First-principles data

r2SCAN gives Hf4CoPd5Sn4 [P-42m] a G-modulus of 48 GPa and a Young's modulus of 130 GPa. r²SCAN+rVV10 predicts that orthorhombic TiRu$_2$P$_3$ [Pmn2$_1$] (remark: the magnetic order is undecided) has a magnetic moment per atom of 0.0 μB per atom. r²SCAN+U predicts that orthorhombic Li$_2$FeF$_4$ [Cmmm] has a computed minimum direct band gap of 2.82 eV. r2SCAN gives LiMn2Al [F-43m] a volume per atom of 14 A^3/atom. r2SCAN predicts that trigonal Hf$_2$Zr$_2$CrFeAl$_6$ [P$\bar{3}$m1] has a D$_{calc}$ of 6.56 g/cm3, an energy of cohesion of 4.95 eV per atom and a density of states at the Fermi level of 0.596 per eV per atom. r2SCAN gives cubic Mn$_3$Ni$_8$Al$_5$ [Pm$\bar{3}$m] a magnetic moment per atom of 0.9 μB per atom. r2SCAN predicts that monoclinic Ca$_3$RhBi$_3$ [C2/m] has a ΔH$_f$ of -0.8 eV per atom. r²SCAN+rVV10 gives monoclinic BiSb$_2$Se$_5$ [C2/m] a magnetic moment per atom of 0.0 μB per atom. HSE06 predicts that tetragonal Na$_2$HgTe$_2$ [I$\bar{4}$2d] has a computed minimum direct band gap of 1.49 eV and a computed band gap including spin-orbit coupling of 1.20 eV. r²SCAN+rVV10 predicts that cubic AgPb$_3$Se$_3$Br [Pm$\bar{3}$m] has a magnetic moment per atom of 0.0 μB per atom. r²SCAN+rVV10 gives orthorhombic Rh$_2$OS$_2$ [Pbcn] a magnetic moment per atom of 0.0 μB per atom. r2SCAN gives orthorhombic MgNb$_2$N$_4$ [Ima2] a volume per atom of 12 A^3/atom.